Computed values

Compound & Space group & System & Theory & Remark & Result \\
\hline
Heusler MnCo$_{2}$Sn & - & Bi substituting for Sn (Bi$_\text{Sn}$), 1-in-8 replacement & AM05 & doubtful & cell spin magnetic moment 41.18 Bohr magnetons \\
Ta3W3C2N4 & P3m1 & neutral C vacancy (next to 6 W), 48-atom cell & r2SCAN & - & mean outward relaxation of the nearest neighbours around the defect -0.019 angstrom; largest atomic shift in the host crystal 0.028 angstrom \\
Sr4O3F2 & C2/m & (010) surface, 5.4 Å film & r2SCAN & - & E$_{surf}$ 1.13 J m-2 \\
Pt$_{3}$GaO$_{8}$ & R$\bar{3}$m, rhombohedral & - & optB88-vdW & - & density of electronic states g(E) within roughly 0.4 eV on either side of the Fermi level 0.596 states/eV per atom \\
NaO$_{2}$Cl (100) & C2/c, monoclinic & slab thickness = 14.5 Å & HSE12 & - & calculated minimum direct band gap 5.113 eV \\
Ge4Si3 & I-4m2 & neutral Ge vacancy (site 5 of 5), 70-atom cell, Si-rich & AM05 & doubtful: it includes the strain energy of another functional's geometry & formation energy 2.33 eV \\
Pb$_{4}$GeTe$_{5}$ & I4, tetragonal & - & PET-OMat-S (machine-learned potential) & - & cell volume per atom 34.3 Å3/atom \\
InGa4NAs4 & Cm & (010) surface, 3.9 Å film & r2SCAN & - & ionization potential (IP) 5.60 eV \\
Y$_{4}$Zn$_{3}$In & R$\bar{3}$m, rhombohedral & Hg substituting for In (Hg$_\text{In}$), 1-in-4 replacement & PBEsol & - & density of electronic states g(E) within roughly 0.4 eV on either side of the Fermi level 0.834 states/eV per atom \\
W$_{5}$MoIr$_{5}$Cu & Pm, monoclinic & vanadium substituting for W (site 5 of 5), 1-in-10 replacement & r²SCAN+SOC & doubtful: it includes the strain energy of another functional's geometry & ΔE$_{sub}$ -0.48 eV \\
Na$_{2}$ZrCl$_{6}$ & R$\bar{3}$, rhombohedral & 2D slab, 1-layer slab & HSE06+D3(BJ) & doubtful: it includes the strain energy of another functional's geometry & enthalpy of formation -2.01 eV atom⁻¹ \\
CoNi$_{2}$Pd$_{4}$Sb & P4/mmm, tetragonal & - & PBEsol & - & density of electronic states g(E) within roughly 0.4 eV on either side of the Fermi level 1.131 states/eV per atom; spin polarization ratio near the Fermi energy -55.32 %; maximum local spin moment 2.010 Bohr magnetons; ΔE$_{mix}$ vs. P4/mmm CoNi$_{6}$Sb and P4/mmm CoPd$_{6}$Sb 18.17 meV per atom \\